* monoclinic Al3N6ScY2 (space group C2/m): DFT-PBE enthalpy of formation -1.31 eV per atom
* MgZnO2 (space group Cm): DFT-PBE enthalpy of formation -2.06 eV per atom
* rhombohedral O3Sc2 (space group R-3): MACE-MPA-0+D3(BJ) (machine-learned potential) enthalpy of formation -3.68 eV per atom; vs measured: O3Sc2 (cubic, Ia-3): formation enthalpy -1909 kJ/mol, or -3.957 eV/atom
* triclinic Al4GaIn2O12Sc (space group P1): DFT (LDA) (remark: doubtful: it includes the strain energy of another functional's geometry) enthalpy of formation -2.91 eV per atom
* PdTa2TeS2Se3, sheet: DFT-PBEsol (remark: doubtful: it includes the strain energy of another functional's geometry) enthalpy of formation -0.68 eV per atom
* monoclinic AsGa8P6Sb (space group Cm): PBE+D3 (remark: doubtful: it includes the strain energy of another functional's geometry) enthalpy of formation -0.36 eV per atom
* rhombohedral CLi4SrTe (space group R3m): PET-OMAD-S (machine-learned potential) enthalpy of formation -0.22 eV per atom
* InP: AM05 (remark: doubtful: it includes the strain energy of another functional's geometry) enthalpy of formation -0.21 eV per atom; vs measured: formation enthalpy -88.7 kJ/mol (298 K)